Calculated properties

compound; case; method; remark; result
HfO2(-111) (monoclinic phase, bare surface); etch step COF2(g) → COF (on 1 Hf and 1 O) + F (on 1 Hf) (COF2 breaking its C-F bond), surface unit cell of 1.31 nm²; r2SCAN+rVV10; -; "zero-point correction to the adsorption energy before reaction 0.04 eV; zero-point correction to the reaction energy (from the separated reactants to the product) 0.07 eV"
clean (110) surface of W; reaction CoCp(CO)2 → Co(C5H5)(CO)* + CO* (dissociative adsorption), surface cell area 1.13 nm²; r2SCAN+rVV10; -; "zero-point correction to the adsorption energy before reaction -0.06 eV; zero-point correction to the reaction energy (from the separated reactants to the product) -0.05 eV"
bare (110) surface of In0.5Ga0.5As; etch step HCl(g) → Cl (on 1 Ga) + H (on 1 As) (HCl splitting its H-Cl bond, starting over Ga and As), 1.46 nm² supercell; r2SCAN+rVV10; the alloy is an ordered stand-in; "zero-point correction to the adsorption energy before reaction 0.02 eV; zero-point correction to the reaction energy (from the separated reactants to the product) 0.05 eV"
bare (10-10) face of hexagonal wurtzite ZnO; ligand transfer O* + Htfac → O-H* + tfac* (tfac = trifluoroacetylacetonate), which hands tfac to a top Zn atom (originally bonded to 3 O), surface unit cell of 1.34 nm²; r2SCAN+rVV10; -; "zero-point correction to the adsorption energy before reaction 0 eV; zero-point correction to the reaction energy (from the separated reactants to the product) 0.01 eV"
amorphous Al2O3 surface with 7.2 OH nm⁻²; etch step HBr(g) → Br (held as an anion, near the surface but with no covalent bond to it) + H (on 1 OH) (HBr splitting its H-Br bond, starting over Al and O), surface unit cell of 1.11 nm²; r2SCAN+rVV10; "one patch of a glass that a learned potential made; the surface is metastable, as it has a lower form"; "zero-point correction to the adsorption energy before reaction 0.05 eV; zero-point correction to the reaction energy (from the separated reactants to the product) 0.15 eV"
Cl-covered Si(001)-2×1; "reaction SiH4(g) + Cl* → SiH3* + HCl(g) (exchange with a surface group; the two bonds swap partners) at a surface Si atom, 2.36 nm² cell"; r2SCAN+rVV10; -; zero-point correction to the adsorption energy before reaction 0.03 eV
SiO2(101) surface (α-cristobalite) bearing 4.9 OH/nm² as single silanols; "reaction Al-O-H* + Hf(NMe2)4 → Al-O-Hf(NMe2)3* + HNMe2 (next cycle's ligand exchange; following O-H* + AlMe3 → O-AlMe2* + CH4 and then O-AlMe2* + H2O → O-AlMe(OH)* + CH4 and then O-AlMe(OH)* + H2O → O-Al(OH)2* + CH4; the grafted Al is bonded to one O and one OH of the surface), surface cell area 1.63 nm²"; r2SCAN+rVV10; -; zero-point correction to the adsorption energy before reaction 0.05 eV
non-crystalline Si2N2O with functional groups at areal densities of 1.7 nm⁻² (NH2), 3.4 nm⁻² (OH) and 3.4 nm⁻² (NH); etch step (*NH)2(*O)Si(OH) + HF(g) → (*NH)2SiF(OH) + *OH (HF breaking the Si-O back bond, with a neighbouring group of the surface as the proton's relay), at the Si atom initially bonded to two O (1.62, 1.66 Å) and two N (1.70, 1.73 Å), 1.66 Å bond cleaved, 1.18 nm² surface cell; r2SCAN+rVV10; "one patch of a glass that a learned potential made; one site of one small amorphous model; the surface is metastable, as it has a lower form"; zero-point correction to the adsorption energy before reaction 0.08 eV
bare InAs(110) surface; reaction Hf(NMe2)4 → Hf(NMe2)3* + NMe2* (dissociative adsorption), surface cell area 1.57 nm²; r2SCAN+rVV10; -; zero-point correction to the adsorption energy before reaction 0.01 eV
CaF2(111) slab; ligand transfer F* + Al(CH3)3 → CH3* + AlF(CH3)2, which hands CH3 to a top Ca atom (originally bonded to 7 F), surface unit cell of 1.52 nm²; r2SCAN+rVV10; -; zero-point correction to the adsorption energy before reaction 0.07 eV
H-covered Si(001)-2×1, with one P atom just under the site; reaction SiCl2(g) + H* → SiHCl2* (insertion in a surface bond) at a surface Si atom, surface cell area 2.36 nm²; r2SCAN+rVV10; -; zero-point correction to the adsorption energy before reaction 0.01 eV
bare Pt(111); etch step SF6(g) → 3 F (each on 1 Pt) + SF3 (near the surface, with no covalent bond to it), where the SF3 is held as a cation (SF6 breaking its S-F bond), 1.07 nm² cell; r2SCAN+rVV10; its electronic state is in doubt; "zero-point correction to the adsorption energy before reaction 0 eV; zero-point correction to the reaction energy (from the separated reactants to the product) -0.15 eV"
hydroxylated hexagonal La2O3(0001) surface with 10.0 OH/nm²; reaction OH* + EtSH → SEt* + H2O (surface group's replacement), surface cell area 1.20 nm²; r2SCAN+rVV10; -; zero-point correction to the adsorption energy before reaction 0.04 eV
bare β-Ga2O3(010); ligand transfer O* + PCl3 → O-PCl2* + Cl*, which hands Cl to a top Ga atom (originally bonded to 3 O), 1.37 nm² cell; r2SCAN+rVV10; the surface is metastable, as it has a lower form; "zero-point correction to the adsorption energy before reaction 0.04 eV; zero-point correction to the reaction energy (from the separated reactants to the product) 0.04 eV"
Ge(111) with one Cl bonded to every outermost Ge atom; etch step H(g) → H (on its neighbour Ge), with none of the surface's bonds parted (the first reaction of H• near the Ge-Ge back bond of (*Ge)3GeCl), surface unit cell of 1.25 nm²; r2SCAN+rVV10; -; "zero-point correction to the adsorption energy before reaction 0.03 eV; zero-point correction to the reaction energy (from the separated reactants to the product) 0.15 eV"
clean GaP(110); "reaction Mg(C5H5)2(g) → MgC5H5* + C5H5* (dissociative adsorption; MgC5H5 goes to the Ga atom and C5H5 to the P atom) at two top atoms that surface each other across a trough (bare Ga and bare P), 1.25 nm² cell"; r2SCAN+rVV10; -; "zero-point correction to the adsorption energy before reaction 0.01 eV; zero-point correction to the reaction energy (from the separated reactants to the product) 0.03 eV"